| crystal | symmetry | system | observed | method | result |
|---|---|---|---|---|---|
| Zr2TiHfO8 | I-42m | - | - | DFT-PBEsol | conduction-band effective mass 2.95 m_e |
| tetragonal BaTiO3 | P4mm | -0.75% biaxial strain in the (100) plane | unstrained BaTiO3 (P4mm): density 6.017 g/cm³ (theoretical (fully dense) density); unstrained BaTiO3 (tetragonal perovskite, P4mm): a = 3.99, c = 4.04 Å | DFT-PBEsol | c lattice constant 4.006 Å; crystallographic density D_x 6.181 g/cm^3; avg. NN distance r_NN 2.090 Å; distance from oxygen to the closest atom in its first coordination shell 1.861 Å; distance from oxygen to the furthest atom in its first coordination sphere 1.993 Å; out-of-plane strain ε_⊥ for the (100) orientation 0.512 % |
| TaTiC2 | P4/mmm | +1% [100] uniaxial strain | - | DFT-PBEsol | lowest optical phonon frequency at Γ (imaginary shown as negative) 239.3 cm⁻¹ |
| Pd3Pt2Mn5 | P2/m | biaxially strained by +3.6% in the (010) plane | - | DFT-PBE | magnetic moment 2.22 μB per atom |